DFT results

BaCaMg in P4/nmm
functional: r²SCAN
unscreened Drude ħω_p: 2.73 eV
minimum unscreened plasma energy over polarizations: 1.82 eV
lowest-energy plasmon: 8.04 eV
localised surface plasmon Q factor (−ε_1/ε_2) for 633 nm light: 1.2
solar absorptance at zero transmittance: 33 %
light transmittance τ_v of a 10 nm layer: 58 %

In2Li2S3Te in C2, monoclinic
functional: r2SCAN+rVV10 shifted to the HSE06 gap
threshold energy for direct absorption of 1 per micrometer: 2.84 eV
computed energy difference ΔE (absorption onset minus band gap): 0.09 eV
threshold energy for direct absorption of 10 per micrometer: 3.53 eV
absorption coefficient at 589 nm from direct transitions: 0.00 per μm
limiting efficiency of a 0.5-micrometre-thick solar cell based on the direct absorption spectrum: 6.4 %

Sb3Te6Y in P21/m, monoclinic
functional: r2SCAN+rVV10
computed minimum vertical gap between the valence and conduction bands: 0.59 eV
computed band gap with SOC: 0.33 eV

F6MnRbSc in P312, trigonal
functional: r2SCAN+U
E above hull: 40 meV per atom
D_calc: 3.08 g/cm3

CoGa2Sc5 in Pbam, orthorhombic
functional: r²SCAN
mean Sc Bader volume: 13.0 Å³
mean Co Bader volume: 29.6 Å³
mean Ga Bader volume: 30.6 Å³

GaLa2Zn2 in C2/m, monoclinic
functional: r²SCAN
K_0: 52 GPa

Co2NbSb2Y in Pmn21, orthorhombic
functional: GW (G0W0 from r2SCAN)
computed minimum vertical gap between the valence and conduction bands: 1.18 eV
spectral weight of the quasiparticle peak at the VBM: 0.69
quasiparticle weight at the conduction band minimum: 0.70
computed band gap with SOC: 1.06 eV
computed minimum direct band gap with spin-orbit coupling: 1.18 eV

Li2BaSnS4 in I-42m
functional: r²SCAN
volume per atom: 24.0 Å³ per atom

Al10Rh2Sr in Cmcm, orthorhombic
functional: r²SCAN
E_f: -0.55 eV/atom

SSc2 in Pnma, orthorhombic
functional: r²SCAN
Sc 3d orbital occupancy per atom: 2.0
occupied Sc 3d band centre relative to E_F: -1.72 eV
S 3p orbital occupancy per atom: 4.7
occupied S 3p band centre relative to E_F: -5.44 eV

Bi2In3Mg4 in P-1, triclinic
functional: r2SCAN+rVV10
volume per atom: 24.9 Å³ per atom

Na2AgICl6 in P1
functional: r2SCAN+rVV10
average Na Bader charge: 0.89 e
average Ag Bader charge: 0.64 e
average I Bader charge: 1.08 e
average Cl Bader charge: -0.58 e

C10H10FeN4O10 in P-1
functional: r2SCAN+rVV10
N 2p orbital occupancy per atom: 3.0
occupied N 2p band centre relative to the VBM: -6.80 eV
H 1s orbital occupancy per atom: 0.3
occupied H 1s band centre relative to the VBM: -9.32 eV

MoV2 in C2/m, monoclinic
functional: r²SCAN
width of the photon-energy range with hyperbolic dispersion: 0.00 eV
absorptive part ε_2 of the interband dielectric function averaged from 800 to 2500 nm: 36

AlPtTa2 in P4mm, tetragonal
functional: r²SCAN
dip position in the reflection spectrum: 700 nm
dip reflectivity R_dip: 56 %

P2SeY4 in R-3m, rhombohedral
functional: r2SCAN+rVV10
E_f: -1.70 eV/atom

Ca3AuSn3Ge2 in P-62m
functional: r²SCAN
bulk resistivity times mean free path along the axis where the product is largest: 21.3 ×10⁻¹⁶ Ω m²

Ag3SSe3Ta in R3m, rhombohedral
functional: r2SCAN+rVV10
electron effective mass in the ab plane: 0.95 mₑ
electron mass parallel to the c-axis: 0.78 mₑ

HfLi2O4Rb2 in C2/m, monoclinic
functional: r2SCAN shifted to the HSE06 gap
refractive index extrapolated to infinite wavelength: 1.80
ion-clamped dielectric constant: 3.24
refractive index at a wavelength of 589 nm: 1.83
long-wavelength birefringence: 0.047
double refraction for 589 nm light: 0.050
Abbe number (ν_d): 46

Cu2PdZr in Cmcm, orthorhombic
functional: r²SCAN
absolute value of the nuclear quadrupole coupling constant of palladium: 330 MHz
Pd NQR frequency ν_NQR (highest line): 98.8 MHz
electric field gradient V_zz at Cu: 0.91 ×10²¹ V/m²
Cu quadrupolar asymmetry parameter η_Q: 0.86
absolute value of the nuclear quadrupole coupling constant of copper: 4.85 MHz
Cu NQR frequency ν_NQR (highest line): 2.71 MHz

InPd2SnSr in P4/nmm, tetragonal
functional: r²SCAN
D(E_F): 0.55 per eV per atom

Ca2In8Mg in P4/mmm, tetragonal
functional: r²SCAN
real dielectric function ε_1(633 nm): -24
imaginary part of the dielectric function at 633 nm: 16

GaIr3La4 in Pmm2, orthorhombic
functional: r²SCAN
unscreened Drude ħω_p: 3.13 eV
minimum unscreened plasma energy over polarizations: 2.16 eV
lowest-energy plasmon: 11.67 eV
solar absorptance at zero transmittance: 42 %
light transmittance τ_v of a 10 nm layer: 20 %
width of the photon-energy range with hyperbolic dispersion: 0.00 eV

MgMnO4V in C2221, orthorhombic
functional: r2SCAN+U
density-of-states mass of conduction electrons: 13 mₑ
effective density of states at the conduction band edge at 300 K: 1.2e+21 cm⁻³
gap to the next-higher conduction band in the same spin channel: 0.00 eV
hole effective mass m_h*: 40 mₑ
DOS effective mass m*_DOS (holes): 17 mₑ
N_V (300 K): 1.8e+21 cm⁻³